Computed values

compound; space group; case; method; remark; result
HgMoNiIr; I4/mmm, No. 139; -; HSE; -; "isotropic aggregate V_P 4.498 km s⁻¹; shear sound speed (polycrystalline) 2.260 km s⁻¹; Debye temperature derived from elastic moduli 306.4 K"
Ba4PdAu; C2/c; (001) surface, 6.4 Å film; HSE; -; computed bandgap energy 0.00 eV
AuGaTe3(001); P-1, No. 2; 12.5 Å film; GGA-PBEsol; -; E_surf 0.28 J/m2
BaZnO2; P3121, No. 152; -; GGA-PBEsol; -; "second-order elastic constant C33 130.6 GPa; second-order elastic constant C44 39.94 GPa; ν_VRH 0.336; isotropic aggregate V_P 4.848 km s⁻¹; shear sound speed (polycrystalline) 2.413 km s⁻¹; Debye temperature derived from elastic moduli 316.9 K"
AgCuF6; R-3, No. 148; -; r²SCAN; doubtful; hole effective mass (harmonic mean over directions) 1.362 m₀
Zn2GeSi2O8; P-1, No. 2; neutral Si-site vacancy, 26-atom cell; r²SCAN; -; "mean outward NN displacement Δr around the defect 0.233 Å; maximum change in position of a host atom 0.324 Å"
Ge6SiC; R3m; (11-20) surface, 3.8 Å film; rev-vdW-DF2; -; electron affinity (EA) 4.05 eV
In2Ga2AlAs5(100); I-4m2, No. 119; 4.1 Å film; GGA-PBEsol; -; ionization potential (IP) 5.17 eV
TaMo10; C2/m; (100) surface, 16.8 Å film; PET-OMat-S (machine-learned potential); -; E_surf 3.13 J/m2
SrRuRhP2; I-4m2; -; r²SCAN; -; E_f -1.09 eV per atom
BaH2TeO2F4(100); Pmn21, No. 31; 12.3 Å film; r2SCAN+D3(BJ)-ATM; -; electron affinity (EA) 1.82 eV
Sc2HfIr3(101); P4/mmm, No. 123; 11.9 Å film; GGA-PBEsol; -; N(E) within ~0.2 eV of E_F 0.504 states/eV per atom
Nb6Mn7; R-3m, No. 166; -; GGA-PBEsol; -; volume 13.7 Å³/atom
Ba5Ga2Al3Sn; P-6m2, No. 187; -; r2SCAN+SOC; -; E_f -0.54 eV per atom
Ag2H2OFI; P21; neutral I vacancy, 28-atom cell; HSE; doubtful; computed maximum bandgap in the neighbourhood of the Fermi energy 1.239 eV
Be2GeSiAs4; I-4, No. 82; -; MACE-MPA-0+D3(BJ) (machine-learned potential); -; "second-order elastic constant C44 57.41 GPa; highest Gamma-point phonon wavenumber of the calculated cell 550.3 cm-1; ν_VRH 0.287; isotropic aggregate V_P 5.648 km s⁻¹; shear sound speed (polycrystalline) 3.089 km s⁻¹; Debye temperature derived from elastic moduli 383.5 K"
InSn2Se4; I-42d, No. 122; -; r²SCAN; -; N(E) within ~0.4 eV of E_F 0.280 states/eV per atom
monoclinic GeO2(001); P21/c, No. 14; 7.0 Å film; PET-OMAD-S (machine-learned potential); -; E_surf 1.26 J/m2
LaAlSi2(11-20); P-3m1, No. 164; 8.3 Å film; HSE; -; vacuum work function 3.42 eV
HfTaFe4; F-43m; Zn substituting for Fe, 1 in 16; GGA-PBEsol; -; "N(E) within ~0.4 eV of E_F 1.017 states/eV per atom; spin polarization P close to the Fermi level -13.12 %; maximum site-projected spin moment 1.608 μ_B"
CsUAuSe3(110); Cmcm, No. 63; 12.0 Å film; MACE-MPA-0 (machine-learned potential); -; E_surf 0.36 J/m2
Ta6Ru5Rh; C2/m; (100) surface, 18.7 Å film; GGA-PBEsol; -; vacuum work function 4.63 eV
Fe4NiPt5Cu2; I4/mmm, No. 139; -; GGA-PBEsol; -; E_f -0.16 eV per atom
MgPb7S8; C2/m, No. 12; -; PET-OMAD-S (machine-learned potential); -; volume 24.7 Å³/atom
wolframite-type GaTaO4; -; Na at the Ta position, 1 in 8; r²SCAN; -; maximum site-projected spin moment 0.763 μ_B
MoNi2Zn; P4/mmm; -; PET-OMat-S (machine-learned potential); without LO-TO splitting; maximum zone-center phonon frequency (no LO-TO splitting) 252 cm-1
Au7Ag3; C2/m, No. 12; -; MS1; doubtful: it includes the strain energy of another functional's geometry; E_f -0.05 eV per atom
CoCuInBi(010); Pmc21, No. 26; 5.5 Å film; HSE; -; net magnetization 0.44 μB/atom
Ta3W2Mo; Pm, No. 6; -; GGA-PBEsol; -; N(E) within ~0.4 eV of E_F 0.726 states/eV per atom
PtPdIn; C2/m; neutral Pt vacancy (next to 6 In, 4 Pd and 2 Pt), 36-atom cell; vdW-DF; -; N(E) within ~0.4 eV of E_F 0.368 states/eV per atom
Ru2Cu3Al5; C2/m; -; r2SCAN+SOC; doubtful: it includes the strain energy of another functional's geometry; E_f -0.42 eV per atom
Sn5Te6; C2/m, No. 12; -; r2SCAN+D3(BJ)-ATM; -; computed bandgap energy 0.00 eV